DFT results

When rhombohedral barium carbonate (BaCO₃) [R3m] is calculated with DFT (r2SCAN) (remark: signs depend on the cell's orientation), the piezoelectric charge coefficient d15 is 2.7 pC/N, the piezoelectric charge coefficient d22 is -0.3 pC/N, the piezoelectric charge coefficient d31 is 3.5 pC/N and the piezoelectric charge coefficient d33 is -23.7 pC/N. When cubic trisodium trithioarsenite (Na₃AsS₃) [P2₁3] is calculated with DFT (r2SCAN) (remark: signs depend on the cell's orientation), the piezoelectric charge coefficient d14 is 6.2 pC/N. When tetragonal CaAu₂F₈ [I422] is calculated with DFT (r2SCAN) (remark: signs depend on the cell's orientation), the piezoelectric charge coefficient d14 is -0.4 pC/N. We ran DFT (r2SCAN) on wurtzite-stannite copper zinc tin sulphide (remark: signs depend on the cell's orientation) and found that its piezoelectric charge coefficient d15 is -4.0 pC/N, its piezoelectric charge coefficient d24 is -2.2 pC/N, its piezoelectric charge coefficient d31 is -1.2 pC/N, its piezoelectric charge coefficient d32 is -2.2 pC/N and its piezoelectric charge coefficient d33 is 2.8 pC/N. We ran DFT (r2SCAN) on tetragonal Ta₉VO₂₅ [I-4] (remark: signs depend on the cell's orientation) and found that its piezoelectric charge coefficient d14 is 1.3 pC/N, its piezoelectric charge coefficient d15 is -1.2 pC/N, its piezoelectric charge coefficient d31 is -0.4 pC/N and its piezoelectric charge coefficient d36 is 1.0 pC/N. We ran DFT (r2SCAN) on monoclinic Ca₂LaTaO₆ [Pc] (remark: signs depend on the cell's orientation) and found that its piezoelectric charge coefficient d11 is 2.8 pC/N, its piezoelectric charge coefficient d12 is -3.9 pC/N, its piezoelectric charge coefficient d13 is -0.1 pC/N, its piezoelectric charge coefficient d15 is -2.3 pC/N, its piezoelectric charge coefficient d24 is -2.1 pC/N and its piezoelectric charge coefficient d26 is -1.2 pC/N. When LiZnN [F-43m] is calculated with DFT (r2SCAN) (remark: signs depend on the cell's orientation), the piezoelectric charge coefficient d14 is 4.0 pC/N. We ran DFT (r2SCAN) on monoclinic ordered RuSb₀.₅As₁.₅ [Pm] (remark: signs depend on the cell's orientation) and found that its piezoelectric charge coefficient d31 is 0.6 pC/N, its piezoelectric charge coefficient d32 is -0.5 pC/N, its piezoelectric charge coefficient d33 is -0.6 pC/N and its piezoelectric charge coefficient d35 is -0.1 pC/N. When FeRhNbO6 [P42nm] is calculated with PBEsol+U (remark: signs depend on the cell's orientation), the piezoelectric charge coefficient d15 is 12.4 pC/N, the piezoelectric charge coefficient d31 is 2.1 pC/N and the piezoelectric charge coefficient d33 is -0.4 pC/N. When monoclinic Ca₂YSbO₆ [Pc] is calculated with DFT (r2SCAN) (remark: signs depend on the cell's orientation), the piezoelectric charge coefficient d11 is 0.3 pC/N, the piezoelectric charge coefficient d12 is 1.7 pC/N, the piezoelectric charge coefficient d13 is -0.9 pC/N, the piezoelectric charge coefficient d15 is 7.5 pC/N, the piezoelectric charge coefficient d24 is -3.2 pC/N and the piezoelectric charge coefficient d26 is 0.6 pC/N. When ZnMnSn2O6 [R3] is calculated with r²SCAN+U and HSE06 (remark: signs depend on the cell's orientation), the piezoelectric charge coefficient d11 is -0.1 pC/N, the piezoelectric charge coefficient d14 is 2.2 pC/N, the piezoelectric charge coefficient d15 is 5.3 pC/N, the piezoelectric charge coefficient d22 is 0.8 pC/N, the piezoelectric charge coefficient d31 is 0.4 pC/N and the piezoelectric charge coefficient d33 is 2.3 pC/N. We ran DFT (r2SCAN) on triclinic ordered Hf₀.₈₇₅Zr₀.₁₂₅O₂ [P1] (remark: signs depend on the cell's orientation) and found that its piezoelectric charge coefficient d31 is 0.0 pC/N, its piezoelectric charge coefficient d32 is 0.1 pC/N, its piezoelectric charge coefficient d33 is 0.0 pC/N, its piezoelectric charge coefficient d34 is 2.2 pC/N, its piezoelectric charge coefficient d35 is -2.2 pC/N and its piezoelectric charge coefficient d36 is -0.1 pC/N. When MgCdS2 [Cm] is calculated with DFT (r2SCAN) (remark: signs depend on the cell's orientation), the piezoelectric charge coefficient d31 is -2.3 pC/N, the piezoelectric charge coefficient d32 is 5.3 pC/N, the piezoelectric charge coefficient d33 is -3.0 pC/N and the piezoelectric charge coefficient d35 is 6.3 pC/N. We ran DFT (r2SCAN) on tetragonal YBiV₂O₈ [I-4m2] (remark: signs depend on the cell's orientation) and found that its piezoelectric charge coefficient d15 is -3.3 pC/N and its piezoelectric charge coefficient d31 is 2.8 pC/N. We ran DFT (r2SCAN) on rhombohedral thallous chlorate (TlClO₃) [R3m] (remark: signs depend on the cell's orientation) and found that its piezoelectric charge coefficient d15 is -27.4 pC/N, its piezoelectric charge coefficient d22 is 0.3 pC/N, its piezoelectric charge coefficient d31 is 9.2 pC/N and its piezoelectric charge coefficient d33 is -38.5 pC/N. We ran r²SCAN+U and HSE06 on triclinic BaLaNiNbO₆ [P1] (remark: signs depend on the cell's orientation) and found that its piezoelectric charge coefficient d21 is 1.5 pC/N, its piezoelectric charge coefficient d22 is 6.3 pC/N, its piezoelectric charge coefficient d23 is -3.2 pC/N, its piezoelectric charge coefficient d24 is 4.2 pC/N, its piezoelectric charge coefficient d25 is -1.2 pC/N and its piezoelectric charge coefficient d26 is -5.6 pC/N. When half-Heusler LuNiBi [F-43m] is calculated with DFT (r2SCAN) (remark: signs depend on the cell's orientation), the piezoelectric charge coefficient d14 is 4.8 pC/N. We ran DFT (r2SCAN) on rhombohedral Ga₃O₃(AsO₄) [R3m] (remark: signs depend on the cell's orientation) and found that its piezoelectric charge coefficient d15 is 3.4 pC/N, its piezoelectric charge coefficient d22 is 3.3 pC/N, its piezoelectric charge coefficient d31 is 0.2 pC/N and its piezoelectric charge coefficient d33 is 2.4 pC/N. When Cd2Sn2SbP3 [C2] is calculated with r²SCAN+rVV10 and r²SCAN (remark: signs depend on the cell's orientation), the piezoelectric charge coefficient d14 is 1.1 pC/N, the piezoelectric charge coefficient d16 is 0.7 pC/N, the piezoelectric charge coefficient d21 is 0.6 pC/N, the piezoelectric charge coefficient d22 is 1.1 pC/N, the piezoelectric charge coefficient d23 is -1.5 pC/N and the piezoelectric charge coefficient d25 is 0.0 pC/N. When Bi4Te5S [Cm] is calculated with r²SCAN+rVV10 and r²SCAN (remark: signs depend on the cell's orientation), the piezoelectric charge coefficient d31 is -4.3 pC/N, the piezoelectric charge coefficient d32 is 8.5 pC/N, the piezoelectric charge coefficient d33 is -6.4 pC/N and the piezoelectric charge coefficient d35 is -15.6 pC/N. We ran r²SCAN+rVV10 and r²SCAN on Mg5Te4S [I-4m2] (remark: signs depend on the cell's orientation) and found that its piezoelectric charge coefficient d15 is -9.3 pC/N and its piezoelectric charge coefficient d31 is -5.4 pC/N. We ran DFT (r2SCAN) on rhombohedral BaSb₂B₂O₇ [R32] (remark: signs depend on the cell's orientation) and found that its piezoelectric charge coefficient d11 is 1.2 pC/N and its piezoelectric charge coefficient d14 is -11.6 pC/N. When triclinic MgSc₂VO₆ [P1] is calculated with r²SCAN+U and HSE06 (remark: signs depend on the cell's orientation), the piezoelectric charge coefficient d31 is 1.1 pC/N, the piezoelectric charge coefficient d32 is 0.2 pC/N, the piezoelectric charge coefficient d33 is 5.6 pC/N, the piezoelectric charge coefficient d34 is -2.3 pC/N, the piezoelectric charge coefficient d35 is -4.4 pC/N and the piezoelectric charge coefficient d36 is -3.7 pC/N. When triclinic ZnInGaTeS₃ [P1] is calculated with r²SCAN+rVV10 and r²SCAN (remark: signs depend on the cell's orientation), the piezoelectric charge coefficient d11 is 1.7 pC/N, the piezoelectric charge coefficient d12 is -0.6 pC/N, the piezoelectric charge coefficient d13 is -0.1 pC/N, the piezoelectric charge coefficient d14 is -4.2 pC/N, the piezoelectric charge coefficient d15 is 1.4 pC/N and the piezoelectric charge coefficient d16 is 0.1 pC/N.